DFT results

Q: What does DFT-r2SCAN give for Ir<sub>4</sub>Si<sub>4</sub>Th<sub>3</sub> in Immm?
A: The formation enthalpy is -1.16 eV/atom.

Q: What does DFT-PBE give for chalcopyrite CuGaTe<sub>2</sub> in I-42d?
A: The formation enthalpy is -0.28 eV/atom.
In experiments on CuGaTe2 (I-42d), the formation enthalpy is -168.2 kJ/mol.

Task: estimate the r2SCAN+U+rVV10 result for Cl<sub>6</sub>FeMn<sub>2</sub> in P2/m.
Answer: formation enthalpy -1.48 eV/atom

Task: estimate the r2SCAN+rVV10 result for GaO<sub>4</sub>Ta in Pc.
Answer: formation enthalpy -2.72 eV/atom

Q: What does DFT-r2SCAN give for ZrNb2Fe3C in I41/amd?
A: The formation enthalpy is -0.28 eV/atom.

Q: What does DFT-r2SCAN give for N<sub>2</sub>OU<sub>3</sub> in C2/m?
A: The formation enthalpy is -1.88 eV/atom.

Q: What does DFT-r2SCAN give for BaCoH<sub>7</sub> in Imm2?
A: The formation enthalpy is -0.26 eV/atom.

Q: What does DFT-r2SCAN give for GaRh<sub>2</sub>SiU in P4/nmm?
A: The formation enthalpy is -0.84 eV/atom.

Q: What does DFT-r2SCAN give for FeMoS₃O₁₂ in #7?
A: The formation enthalpy is -1.52 eV/atom.

Task: estimate the r2SCAN+U result for FeTa2O6 in P42/mnm.
Answer: formation enthalpy -2.87 eV/atom

Q: What does r2SCAN+rVV10 give for GaIrSe<sub>2</sub> in Pmc2<sub>1</sub> (spin polarization neglected)?
A: The formation enthalpy is -0.44 eV/atom.

Task: estimate the DFT-r2SCAN result for Li<sub>2</sub>NiO<sub>4</sub>Zr in I-4m2.
Answer: formation enthalpy -2.50 eV/atom

Task: estimate the r2SCAN+U result for Cs<sub>2</sub>GeO<sub>3</sub> in Cmcm.
Answer: formation enthalpy -1.93 eV/atom

Task: estimate the DFT-PBE result for B<sub>5</sub>CuS<sub>4</sub> in I-4.
Answer: formation enthalpy -0.11 eV/atom

Q: What does DFT-r2SCAN give for Ba<sub>13</sub>O in R3 (spin polarization neglected)?
A: The formation enthalpy is -0.36 eV/atom.

Q: What does DFT-r2SCAN give for O<sub>12</sub>UY<sub>6</sub> in R-3?
A: The formation enthalpy is -3.83 eV/atom.

Task: estimate the r2SCAN+rVV10 result for AgSe<sub>4</sub>V<sub>2</sub> in I4<sub>1</sub>/amd.
Answer: formation enthalpy -0.70 eV/atom

Task: estimate the DFT-PBE result for ReSiTi in P-62m.
Answer: formation enthalpy -0.73 eV/atom

Task: estimate the DFT-PBE result for ErPdBi in F-43m.
Answer: formation enthalpy -0.93 eV/atom

Task: estimate the optB86b-vdW result for Cl<sub>4</sub>GaTl in I4<sub>1</sub>/a.
Answer: formation enthalpy -1.30 eV/atom

Task: estimate the DFT-r2SCAN result for O<sub>5</sub>TlV<sub>2</sub> in P4/n.
Answer: formation enthalpy -2.30 eV/atom

Q: What does r2SCAN+D4 give for AsI<sub>3</sub>S<sub>24</sub> in R3m?
A: The formation enthalpy is -0.03 eV/atom.

Task: estimate the DFT-PBE result for BaGaCl5 in P4/nbm.
Answer: formation enthalpy -1.76 eV/atom

Task: estimate the DFT-PBE result for GeN<sub>2</sub>Sr in P2<sub>1</sub>/c.
Answer: formation enthalpy -0.51 eV/atom